Calculated properties

At the GGA-PBEsol level, Ga2B2PSb3 in R3m shows a density of electronic states g(E) within roughly 0.2 eV on either side of the Fermi level of 0.103 states/eV per atom.
At the PBE+D3(BJ) level, trigonal Ga4TeSeS2 in P3m1, trigonal (-0.8% biaxial strain in the (0001) plane) shows a theoretical E_g of 0.22 eV.
At the r2SCAN+rVV10 level, hexagonal ZnSnSeTe in P-6m2, hexagonal shows a density of 4.714 g/cm³, an average distance from each atom to its closest neighbor of 2.648 angstrom, a length of lattice vector a of 4.196 angstrom, a c of 18.05 angstrom and a ⟨d⟩ from the Zn site to its 3 NNs of 2.500 angstrom.
According to GGA-PBEsol, alpha-W2C in P-3m1, trigonal (-1.6% biaxial strain in the (0001) plane) (remark: without LO-TO splitting) has a highest Γ-point phonon frequency of 669 cm^-1.
At the r2SCAN+rVV10 level, monoclinic W4SeS7 in Cm, monoclinic (remark: doubtful) shows an effective mass of electrons of 0.54 m₀.
At the r2SCAN+rVV10 level, rhombohedral ZnSnN2 in R3m, rhombohedral (+2% biaxial strain in the (0001) plane) shows a volume per atom of 13.9 Å3/atom.
According to GGA-PBE, tetragonal GeSiC2 in P-4m2, tetragonal (-1.5% biaxial strain in the (001) plane) has a static dielectric constant ε_0 of 10.7.
According to optB86b-vdW, hexagonal FeNbTe2Se2 in P-6m2, hexagonal has a ΔE_f of -0.29 eV per atom.